When the (010) facet of SrPt₂SnAs (P2₁/m) (4.5 Å film) is calculated with DFT (PBEsol), the vacuum work function is 3.52 eV. We ran HSEsol on the (100) facet of SrCu₂AsSb (P4/nmm) (4.4 Å film) and found that its vacuum work function is 4.14 eV.